According to LDA, rhombohedral Ag₆Cu in R3̄ has a bulk modulus B of 143 GPa.
At the SevenNet-0 (machine-learned potential) level, cubic CsVCl₆ in F4̄3m (remark: without LO-TO splitting) shows a highest-frequency Γ mode without LO–TO splitting of 329 1/cm.
According to DD-RSH-CAM, C10Br8N2 in P21/c (at 3 GPa) has a calculated Eg^dir of 4.288 eV.
According to HSE, rhombohedral ordered Mo₁.₅W₁.₅Sn in R3̄ has a cell volume per atom of 16.4 Å³/atom.